Computed values

clean TiN (100) facet, bis(cyclopentadienyl)ruthenium adsorbed on a full inhibitor layer of acetylacetone (enol) (bound by Hacac → C5H7O2* + ½ H2; 3.4 per nm²), less one molecule per cell,, 1.78 nm² surface unit cell by r²SCAN+rVV10 => nearest-neighbor distance from the molecule's Ru to inhibitor H 2.97 Å, precursor Ru height above the top non-hydrogen atom of the undisturbed layer 2.9 Å, net QTAIM (Bader) charge of the adsorbed species 0.01 e
a-Si₃N₄ with 4.3 NH₂/nm² and 4.3 NH/nm², bis(ethylcyclopentadienyl)ruthenium adsorbed on a full inhibitor layer of benzotriazole (bound by benzotriazole + NH2* → C6H4N3* + NH3; 3.4 per nm²), less one molecule per cell,, 1.16 nm² surface unit cell by r²SCAN+rVV10 (remark: one patch of a glass that a learned potential made; the slab has a lower form) => nearest-neighbor distance from the molecule's Ru to inhibitor H 2.96 Å, precursor Ru height above the top non-hydrogen atom of the undisturbed layer -1.2 Å, net QTAIM (Bader) charge of the adsorbed species 0.01 e